Computed values

| crystal | space group | system | functional | remark | result |
|---|---|---|---|---|---|
| Cr2BaO5 | Pmmn | uniaxial [001] strain of +1.5% | hybrid DFT (HSE06) | - | maximum first-shell bond length around oxygen 2.000 angstrom; average Poisson strain -0.348 % |
| LiNbCoAl | P42/mmc | - | sX-LDA | - | calculated energy band gap 0.00 eV |
| CoIr2Zr | P4/mmm | (100) plane strained biaxially by -3.6% | hybrid DFT (HSE06) | - | calculated energy band gap 0.00 eV |
| SnNi9Fe2 | P4/mmm | - | rVV10 | - | elastic tensor component C13 142.1 GPa; elastic tensor component C33 236.6 GPa; elastic tensor component C44 102.5 GPa; largest atomic spin magnetic moment 2.933 Bohr magnetons; E_MAE (easy axis > 0) -0.001 meV/atom; magnetocrystalline anisotropy energy density (positive for an easy axis) -0.019 MJ/m³ |
| Cu4Zr6HfY | I4mm | - | hybrid DFT (HSE06) | - | mean atomic volume 20.0 A^3/atom |
| Ba6SiGeO2 | P4/mmm | - | SevenNet-l3i5 (machine-learned potential) | - | frequency of the lowest Γ-point optical mode (negative values denote imaginary frequencies) 24.78 cm-1 |
| AlSnAu2Y | P4/nmm | - | LAK | - | mean atomic volume 22.0 A^3/atom |
| SnPt5Sb | P4/mmm | - | DFT (r2SCAN) | - | density of electronic states g(E) within roughly 0.2 eV on either side of the Fermi level 0.404 states/eV per atom |
| AlIrTcTa | P4/nmm | - | DFT (r2SCAN) | doubtful | density of electronic states g(E) within roughly 0.4 eV on either side of the Fermi level 0.244 states/eV per atom |
| gadolinium cuprate | I4/mmm | - | OFR2 | - | net spin moment 2.00 μB/atom |
| Cd2ZnC10N4O8H14Cl4 | P-1 | - | r2SCAN+rVV10 | - | formation energy from the elements -0.71 eV/atom |
| SbIn3Se6 | P2_1/m | at the lattice parameters of SbIn3S6 | DFT-PBEsol | - | calculated direct band gap 0.914 eV |
| TaHf3Se8 | R-3m | - | DFT (r2SCAN) | - | density of electronic states g(E) within roughly 0.4 eV on either side of the Fermi level 0.288 states/eV per atom |
| P4SO6 | P2_1/c | under an applied pressure of 2 GPa | rVV10 | - | frequency of the lowest Γ-point optical mode (negative values denote imaginary frequencies) 55.78 cm-1 |
| titanium digermanide | I4/mmm | - | WC | - | formation energy from the elements -0.34 eV/atom |
| Cu2La3Ge4 | C2/m | - | DFT (r2SCAN) | - | mean atomic volume 22.4 A^3/atom |